Within HISS, the +2 charge state of the peroxide created when holes self-trap in an amorphous InGaZnO$_4$ model cooled at 3 K/ps (on atoms within a few Å of an O site at the top of the valence band, originally bonded to Ga at 1.86 Å, Zn at 2.01 Å, Ga at 2.08 Å, Zn at 2.16 Å, Fermi level at the conduction band minimum, against the perfect film) (remark: a learned potential made the glass; not checked against measurements, and a related check on crystals missed; one site in one model; includes a lasting rearrangement of the glass) is found to have a formation energy (charge +2) of 4.67 eV.
NH$_3$* → NH$_2$* + H* on Mo(110) precovered with 12.5 CO/nm² (lateral cell area: 1.12 nm²) was studied in RPBE//rev-vdW-DF2 (remark: not checked against measurements; the products may have a lower form, or attract), where its reaction energy (each species adsorbed separately) equals 0.40 eV.
V_P in zinc-blende BP (q = +1, defect density 1×10²⁰ cm⁻³, without phonon-carrier scattering) was studied in r2SCAN + T-matrix and Boltzmann transport (remark: this method missed its lab check on dopants that give free carriers; a lower structure may have been missed; this charge state may not be the stable one), where its lattice thermal conductivity at 300 K (free paths limited by boundaries to 20 nm) equals 23.5 W/(m K), its lattice thermal conductivity at 300 K (free paths limited by boundaries to 100 nm) equals 46.6 W/(m K) and its lattice thermal conductivity at 300 K (free paths limited by boundaries to 1000 nm) equals 79.7 W/(m K).
Within r2SCAN-D4//ωB97X-D3(BJ), the gas-phase dissociative ionization e⁻ + Fe(CO)3(SMe2) → Fe(CO)2(SMe2) + CO⁺ + 2 e⁻ (remark: not checked against measurements; a ground state's spin is unsure) is found to have a thermochemical threshold energy at 0 K of 15.64 eV.